Calculations on (cyclopentadienyl)tris(dimethylamido)hafnium adsorbed on a full inhibitor layer of butyltrihydroxysilane (bound by Si(nBu)(OH)3 + H* → SiC4H11O2* + H2O; 2.8 per nm²), less one molecule per cell, on amorphous SiO2 surface with an OH density of 4.1 nm⁻² (1.45 nm² surface unit cell) with transition-state theory on optB88-vdW//r2SCAN+rVV10 (remark: not checked against measurements; a better pose may have been missed; one patch of a glass that a learned potential made; the slab has a lower form; with estimated vibrations) yield a Arrhenius activation energy of molecular desorption (250 °C) of 1.09 eV, a log10 of the rate constant of molecular desorption in s⁻¹ (150 °C) of 6.1, a log10 of the rate constant of molecular desorption in s⁻¹ (250 °C) of 8.6 and a log10 of the rate constant of molecular desorption in s⁻¹ (350 °C) of 10.3.

Calculations on V_O defect in the interface region of a-HfO2 on a-InGa3Zn2O8 (site in the amorphous InGa3Zn2O8 film, 4.0 Å off interface 2, bonds to 1 gallium and 3 indium) with r²SCAN (remark: one site in one model; shallow levels aren't counted; includes a wider rearrangement of the stack; a lower structure may be missing) yield a stable charge across the gap of amorphous InGa3Zn2O8 of 2 e.

Calculations on AlH2(acac) adsorbed on the Al/Ni-terminated (110) surface of NiAl (acac: acetylacetonate) with rev-vdW-DF2 (remark: this method missed its lab check) yield an adsorption energy (negative if bound) of -1.94 eV and a formation energy (against Al(s), CH4(g), H2O(g) and H2(g)) of 2.30 eV.

Calculations on aluminum and niobium co-doped Hf0.5Zr0.5O2, antipolar orthorhombic phase (Pbca), at 12.5% and 12.5% of cation sites, respectively (stress-free, Hf12Zr12Al4Nb4O64 SQS supercell, one configuration) with GGA-PBEsol (remark: not checked against measurements) yield an energy relative to the polar Pca21 phase of 20.3 meV per formula unit.

With transition-state theory with Eckart tunneling on ωB97M-V//ωB97X-D3(BJ), we obtain for the gas-phase silylation Ir(Me-amd)(CO)2 + SiH4 → Ir(SiH3)(CO)2 + HMe-amd (HMe-amd: N,N'-dimethylacetamidine, Me-amd: N,N'-dimethylacetamidinate) (remark: not checked against measurements) a log10 of the rate constant in cm³ molecule⁻¹ s⁻¹ (100 °C, high-pressure limit) of -23.3, a log10 of the rate constant in cm³ molecule⁻¹ s⁻¹ (200 °C, high-pressure limit) of -20.9, a log10 of the rate constant in cm³ molecule⁻¹ s⁻¹ (300 °C, high-pressure limit) of -19.6 and a log10 of the rate constant in cm³ molecule⁻¹ s⁻¹ (400 °C, high-pressure limit) of -18.6.

Calculations on Ti at the fcc Cu Σ7(111) twist grain boundary (on the most open Cu site of the GB, 1 solute/1.16 nm²) with r²SCAN (remark: this method missed its lab check) yield a segregation energy from a substitutional site in bulk Cu (negative if bound) of -0.21 eV.

Calculations on an O atom (bonded to 3 In; 2.06 Å from the defect) at an O vacancy holding two H (charge +2; as one H on metal and a hydroxyl; the missing O was bonded to 1 In and 3 Zn; nearest metals In at 2.0 Å, Zn at 2.1 Å, Zn at 2.3 Å, Zn at 2.8 Å and Zn at 3.1 Å) in amorphous In-Ga-Zn oxide (In:Ga:Zn = 3:1:1) with HSE06 on r2SCAN geometries (remark: such values missed their lab check; a learned potential made the glass) yield a quadrupole coupling C_Q of ¹⁷O of 4.33 MHz.

Calculations on fluorite-type AuGa2 (geometry optimized at the r²SCAN level) with GGA-PBEsol yield a mean Fermi velocity of 12.1 ×10⁵ m/s.

Calculations on Al substituting for Co at the coincidence interface of Si-terminated CoSi2(111) with two sheets of graphene (one solute atom per 1.10 nm², matched at 3:7 surface cells, rotated by 10.9°, graphene strained by 0.1% and 0.1%) with r2SCAN+rVV10 (remark: the same calculation in r2SCAN missed its lab check; an idealized interface, with no sites tried inside the graphene) yield a Rice-Wang change in the work of separation per solute atom (negative if embrittling) (solute on the CoSi2 fracture surface) of -0.04 eV and a change in the work of separation per area (solute on the CoSi2 fracture surface) of -0.01 J/m².

Calculations on conversion of the ring species cyclo[CH2CH2CH2CH2CH]* to cyclo[CH2CH2CH2CHCH]* with release of H* onto Co/Si-terminated CoSi2(110) with rev-vdW-DF2 (remark: this method missed its lab check) yield an activation barrier from the adsorbed reactant of 0.64 eV.

Calculations on polar orthorhombic ZrO2 (space group Pca2_1) with 6.25% of the cations replaced by La and 6.25% by Nb (stress-free, Zr28La2Nb2O64 SQS supercell, one configuration) with r2SCAN+rVV10 yield a volume per cation site of 34.51 Å³ and a mean polar displacement of the anions from their fluorite sites of 0.280 Å.

With optB88-vdW//r2SCAN+rVV10, we obtain for the reaction Ta(NMe2)5 → TaC8H24N4* + C2H6N* (Ta(NMe2)5 = pentakis(dimethylamido)tantalum) on bare Mo(110) (1.12 nm² cell) (remark: r2SCAN+rVV10 missed its lab check on barriers; the saddle may be that of another motion) a transition-state energy (relative to the separated reactants) of -1.07 eV.

With rev-vdW-DF2 on r2SCAN+rVV10 geometries, we obtain for one Ni atom on unsupported monolayer h-BN with a hole formed by removing one N and its three neighbours, its 6 rim atoms each bonded to one H (remark: the same calculation in r2SCAN+rVV10 missed its lab check; a lower state that displaces an atom of the sheet isn't counted) a binding energy (at its deepest site, against the free atom, positive if bound) of 0.78 eV and an energy relative to an adatom on the pristine sheet (at its deepest site) of 0.33 eV.

Calculations on one impact of a neutral 4 eV Xe atom on clean Pt(111) surface (approach at 45° from perpendicular, extrapolated incoming path passing two first-layer Pt atoms at 1.69 and 0.41 Å, target temperature 0 K, depth increasing inward from the highest host atom) with r2SCAN molecular dynamics (remark: one trajectory, not a mean) yield a gain in potential energy (at 143 fs) of 1.23 eV, a gain in potential energy (at 179 fs) of 0.97 eV, a gain in potential energy (at 245 fs) of 0.66 eV, a gain in potential energy (at 305 fs) of 0.49 eV, a gain in potential energy (at 365 fs) of 0.46 eV and a gain in potential energy (at 425 fs) of 0.49 eV.

Calculations on the gas-phase reaction AlH2I → AlI + H2 with PBE0-D3(BJ) yield a magnitude of the transition state's imaginary frequency of 1326 cm-1, a shortest Al-H distance in the transition state (breaking bond) of 1.584 Å, a longest Al-H distance in the transition state (breaking bond) of 1.811 Å and a H-H distance in the transition state (forming bond) of 1.414 Å.

Calculations on the gas-phase protolysis Rh(C2H4)2(acac) + HCOOH → Rh(C2H4)2(HCOO) + Hacac (Hacac: acetylacetone (enol), acac: acetylacetonate) with ωB97M-V//ωB97X-D3(BJ) (remark: this method missed its lab check on transition metals' reaction enthalpies) yield a reaction enthalpy at 298 K of 44.6 kJ/mol, a Gibbs energy of reaction at 100 °C and 1 bar of 34.0 kJ/mol, a Gibbs energy of reaction at 200 °C and 1 bar of 31.1 kJ/mol, a Gibbs energy of reaction at 300 °C and 1 bar of 28.3 kJ/mol and a Gibbs energy of reaction at 400 °C and 1 bar of 25.4 kJ/mol.

With r2SCAN+rVV10, we obtain for GaN (wurtzite), Sr content 4.17% and Hf content 4.17% of cation sites (stress-free, Ga44Sr2Hf2N48 SQS supercell, one configuration) (remark: not checked against measurements) a lattice constant a of 3.227 Å and a lattice constant c of 5.217 Å.

Calculations on bcc W(110) capped with a thin melt-quenched SiC layer (areal atomic density of layer 44 nm⁻², 2 samples averaged, 114 Å² periodic surface cell) with LAK + Boltzmann transport (remark: the same calculation in r2SCAN missed its lab check; a learned potential made the layer) yield a diffuseness 1 - p of electron scattering (share of drift momentum lost, 0 if specular) of 0.643, an added resistivity times thickness per surface of a thick film (averaged over current directions) of 10.50 μΩ cm nm, an added resistivity times thickness per surface of a thick film (current along [001]) of 14.59 μΩ cm nm and an added resistivity times thickness per surface of a thick film (current along [1-10]) of 6.38 μΩ cm nm.

Calculations on the gas-phase reaction TaH5 + NH3 → TaH4(NH2) + H2 with r2SCAN-D4//PBE0-D3(BJ) (remark: not checked against measurements) yield a reaction enthalpy at 298 K of -150.8 kJ/mol.

Calculations on an O atom (bonded to 1 Ga and 2 Zn; 3.07 Å from the defect) at an O vacancy holding two H (charge +2; as one H on metal and a hydroxyl; the missing O was bonded to 2 In, 1 Ga and 1 Zn; nearest metals Ga at 1.7 Å, Zn at 2.2 Å, In at 2.3 Å, In at 2.3 Å and In at 3.7 Å) in amorphous InGaZnO4 quenched at 270 K/ps with LAK on r2SCAN geometries (remark: such values missed their lab check; a learned potential made the glass) yield a quadrupole coupling C_Q of ¹⁷O of 4.92 MHz.

Calculations on HfCl4 adsorbed on amorphous Si3N4 with 4.3 NH2 and 4.3 NH per nm² (coverage 0.86 per nm², intact) with RPA+rSE@PBEsol//r2SCAN+rVV10 (remark: not checked against measurements; one small patch, and a learned potential made the glass; the surface is metastable, as it has a lower form) yield an adsorption energy (negative if bound) of -2.16 eV.

Calculations on aniline adsorbed on bare (010) surface plane of NiSi (Pnma indexing, shortest cell edge along b) (1.13 nm² surface unit cell) with transition-state theory on optB88-vdW//r2SCAN+rVV10 (remark: not checked against measurements; the slab has a lower form) yield a Arrhenius activation energy of molecular desorption (250 °C) of 1.78 eV, a log10 of the rate constant of molecular desorption in s⁻¹ (150 °C) of -1.2, a log10 of the rate constant of molecular desorption in s⁻¹ (250 °C) of 2.9, a log10 of the rate constant of molecular desorption in s⁻¹ (350 °C) of 5.7 and a log10 of the rate constant of molecular desorption in s⁻¹ (450 °C) of 7.6.

With GGA-PBEsol, we obtain for layered hexagonal (held flat) GaN with Zn on 8.33% of the cation sites and O on 8.33% of the anion sites (stress-free, one quasi-random Ga44Zn4N44O4 cell) (remark: the same calculation in HSE06 missed its lab check) a theoretical band gap (counting any defect levels) of 1.3 eV.

With rev-vdW-DF2, we obtain for PH2 adsorbed on Si-terminated tetragonal MoSi2(112) (remark: this method missed its lab check) a formation energy (against PH3(g) and H2(g)) of -0.91 eV.